First-principles data

Q: What does HSE give for a substitutional Fe impurity at the La site in hexagonal lanthanum oxide (charge +1, spin 3, about Cs symmetry, nucleus: La with 7 O at 2.33 to 2.71 Å, 3.38 Å from the atom with the most spin) (remark: hardly checked against measurements for such a metal; the isotropic part lacks core polarization)?
A: The isotropic hyperfine constant a_iso of ¹³⁹La is 4.50 MHz and the lanthanum-139 axial hyperfine parameter b (with A∥ = a + 2b) is 0.57 MHz.